Calculations on Ag substituting for In in HfPd2In [P4/mmm] (under +1.6% of biaxial strain in the (001) plane (on the ordered crystal's own axes), 25% Ag) with LDA+SOC yield a DOS near EF (about ±0.4 eV) of 0.597 states/eV per atom.
Calculations on N-site C (site 5 of 6) in Hf1 N6 Nb1 Zr4 [P3m1, no. 156] (substituted fraction x = 1/18) with PBEsol (remark: doubtful) yield a substitution energy of 1.28 eV.